With r2SCAN, we obtain for Mg2Cu2HfSiO8 (space group C2/m) a mean separation ⟨d⟩ between hafnium and its 6 closest neighbors of 2.057 Å and a mean separation ⟨d⟩ between silicon and its 6 closest neighbors of 1.833 Å.

Calculations on Hf4ZrSSe9 (space group Cm) with r²SCAN+D3(BJ) yield a mean separation ⟨d⟩ between hafnium and its 6 closest neighbors of 2.656 Å and a mean separation ⟨d⟩ between zirconium and its 6 closest neighbors of 2.648 Å.

Calculations on monoclinic Hf3SSe3Te2 (space group Cm) with r²SCAN+D3(BJ) yield a mean separation ⟨d⟩ between hafnium and its 6 closest neighbors of 2.713 Å.

With r2SCAN, we obtain for monoclinic HfMoN6Zr4 (space group Pm) a mean separation ⟨d⟩ between hafnium and its 6 closest neighbors of 2.250 Å and a mean separation ⟨d⟩ between molybdenum and its 6 closest neighbors of 2.278 Å.

With r2SCAN, we obtain for monoclinic HfN8Sc6Ti3 (space group Cm) a mean separation ⟨d⟩ between hafnium and its 6 closest neighbors of 2.212 Å and a mean separation ⟨d⟩ between titanium and its 6 closest neighbors of 2.174 Å.

With r2SCAN, we obtain for Hf3TiC4 (space group Cmce) a mean separation ⟨d⟩ between hafnium and its 6 closest neighbors of 2.336 Å.